An O atom (in HO2; bonded to H and O; donating an H bond to O) of reacted O3 (split into HO2 (with H from the slab, on Hf) and H2NO (with NH2 from the slab, with no bond to the surface)) on aminated m-HfO2(001) with 3.8 bridging NH2/nm² and 3.8 bridging OH/nm² (adsorbate coverage of 0.95 per nm²) was studied in r2SCAN on r2SCAN+rVV10 geometries (remark: the surface is metastable, as it has a lower form; other products may be lower), where its ground-state Bader charge of O equals -0.58 e.